DFT results

Calculations on a (101)-oriented surface of monoclinic TiVMoN3 in No. 11 with r2SCAN meta-GGA yield a WF of 3.50 eV. Calculations on the (301) surface of ZrAg3 in I4/mmm with r2SCAN meta-GGA yield a WF of 4.21 eV. Calculations on a (100)-oriented surface of η-Ta2N3 with r2SCAN meta-GGA yield a WF of 5.23 eV. With r2SCAN meta-GGA, we obtain for the (110) surface of ZrPb2 in I4/mcm a WF of 4.09 eV. Calculations on a (110)-oriented surface of triclinic Ta2Mo16H3Te24 in No. 2 with r2SCAN meta-GGA yield a WF of 5.10 eV. Calculations on a (103)-oriented surface of tetragonal MnFe3Al4 in No. 123 with r2SCAN meta-GGA yield a WF of 4.50 eV. With r2SCAN meta-GGA, we obtain for the (010) surface of CoAu4Al4 in Cmmm (no spin) a WF of 4.90 eV. With r2SCAN meta-GGA, we obtain for the (130) surface of Ti3AlN in Cmcm a WF of 3.94 eV. With r2SCAN meta-GGA, we obtain for a (113)-oriented surface of orthorhombic ScZr2Ge3 in No. 63 a WF of 4.17 eV. With r2SCAN+rVV10, we obtain for the (0001) surface of K2Hf6P3Te6 in P-31m a WF of 1.39 eV. Calculations on a (12-32)-oriented surface of rhombohedral Sc2Fe3Co in No. 166 with r2SCAN meta-GGA yield a WF of 3.54 eV. With r2SCAN meta-GGA, we obtain for a (310)-oriented surface of orthorhombic Sm4Re3Al5 in No. 20 a WF of 3.62 eV. Calculations on a (041)-oriented surface of orthorhombic ThSi in No. 63 with r2SCAN+rVV10 yield a WF of 3.70 eV. With r2SCAN meta-GGA, we obtain for the (110) surface of WRu2Os in Cmcm a WF of 4.89 eV. With r2SCAN meta-GGA, we obtain for the (03-31) surface of V3GaSi5 in P3121 a WF of 4.45 eV. With r2SCAN meta-GGA, we obtain for a (310)-oriented surface of tetragonal CaY4GaS4 in No. 87 a WF of 3.02 eV.